cubic Sc$_2$CdGa intermetallic (Fm$\bar{3}$m), in the unit cell of Sc$_2$ZnGa by MACE-MPA-0 (machine-learned potential) -> min. optical phonon freq. at Γ (imag. as negative) 122.9 1/cm
3R-MoSe$_2$, uniaxially strained by +1.5% along [1$\bar{1}$00] by LDA -> min. optical phonon freq. at Γ (imag. as negative) 166.7 1/cm
monoclinic Br$_5$CrLi$_2$O (Cm) by HSE06 -> min. optical phonon freq. at Γ (imag. as negative) 16.32 1/cm
A15 W, +1% [110] uniaxial strain, lateral dimensions fixed by MACE-MPA-0 (machine-learned potential) -> min. optical phonon freq. at Γ (imag. as negative) 66.33 1/cm
CsCl-type LiPd (Pm$\bar{3}$m), biaxially strained by +2% in the (111) plane by LDA -> min. optical phonon freq. at Γ (imag. as negative) 379.4 1/cm
Pb4SSe2Te (R3m) by PET-OMat-S (machine-learned potential) -> min. optical phonon freq. at Γ (imag. as negative) 17.39 1/cm
rhombohedral lead germanide Pb$_2$Ge$_3$ (R3m) by PBEsol (remark: metallic, and in good metals electrons carry most of the heat; the lattice part leaves out scattering by electrons, so may be too high) -> min. optical phonon freq. at Γ (imag. as negative) 21.75 1/cm, mean κ$_{lat}$ (T = 300 K) 4.451 W/m·K, lattice thermal conductivity κ$_⊥$ (normal to c) at 300 K 5.097 W/m·K, average κ$_L$ at 300 K (isotopically pure) 4.520 W/m·K
L12 GeNi$_3$ (Pm$\bar{3}$m), biaxially strained by -4.5% in the (111) plane by rVV10 -> min. optical phonon freq. at Γ (imag. as negative) 142.3 1/cm
orthorhombic SSe$_2$TeZn$_4$ (Pmm2) by HSE06 -> min. optical phonon freq. at Γ (imag. as negative) 53.57 1/cm
monoclinic lithium bismuth fluoride Li$_5$BiF$_8$ (C2/m) by r2SCAN -> min. optical phonon freq. at Γ (imag. as negative) -105.3 1/cm, average ε$_∞$ 2.269, mean long-wavelength refractive index 1.506
monoclinic BrCsHI (Pm) by PBEsol -> min. optical phonon freq. at Γ (imag. as negative) 26.37 1/cm, average ε$_∞$ 2.948, mean long-wavelength refractive index 1.717
cubic titanium germanide TiGe (P2$_1$3) by PBEsol -> min. optical phonon freq. at Γ (imag. as negative) 62.34 1/cm